DFT results

When the complex formed by indium at the hafnium position and lithium in an interstitial position (In_Hf–Li_i) in monoclinic HfO2 is calculated with DFT (r2SCAN), the binding energy Eb for (In_Hf-Li_i)^{×} from In_Hf′ + Li_i^{•} (positive = bound) is 0.51 eV.